Computed values

[GAM] TaVSi2P2 (P4mm): electronic density of states near the Fermi level (within about 0.4 eV) = 0.243 states/eV per atom
[r²SCAN] Sr8TeSe5 (C2/m): electronic density of states near the Fermi level (within about 0.4 eV) = 0.231 states/eV per atom, E_mix (ref. Sr₄Te₃ and Sr₄Se₃, both R3̄m) = 11.37 meV per atom
[HSE06] Ag1 In1 Zr2 (P4/mmm, no. 123): electronic density of states near the Fermi level (within about 0.4 eV) = 0.653 states/eV per atom
[r²SCAN] Bi1 In2 Pd8 (P4/mmm, no. 123), neutral Bi-on-Pd antisite defect (Bi_{Pd}) (site 1 of 3), supercell of 33 atoms: electronic density of states near the Fermi level (within about 0.4 eV) = 0.293 states/eV per atom
[PBEsol] C8 Ta7 V1 (P1̄, no. 2), neutral C vacancy defect (Va_{C}) (site 1 of 4), supercell of 32 atoms: electronic density of states near the Fermi level (within about 0.4 eV) = 0.366 states/eV per atom
[HSE06] Sr2Rh4CuSb3 (C222): electronic density of states near the Fermi level (within about 0.4 eV) = 0.443 states/eV per atom
[r2SCAN+SOC] Al3 Au1 Y4 (P4/mmm, no. 123): electronic density of states near the Fermi level (within about 0.4 eV) = 0.522 states/eV per atom
[PBEsol] Cu1 Rh1 (P4/nmm, no. 129), neutral Cu vacancy defect (Vac_{Cu}), supercell of 32 atoms: electronic density of states near the Fermi level (within about 0.4 eV) = 1.023 states/eV per atom